DFT results

We ran PBEsol on HSE06 geometries on Al on Si's site next to interstitial O in diamond cubic Si in Fd-3m (charge 0, spin 1/2, about Cs symmetry, nucleus: Si with 4 Si at 2.31 to 2.36 Å, 2.31 Å from the atom with the most spin) (remark: this charge is never the stable one; probably depends on the cell's size; sensitive to the k-mesh; rough, as it's sensitive to the k-mesh; the isotropic part lacks core polarization) and found that its isotropic ²⁹Si hyperfine parameter A_iso is -2.77 MHz and its silicon-29 dipolar hyperfine coupling constant (A∥ − A_iso)/2 is -2.79 MHz.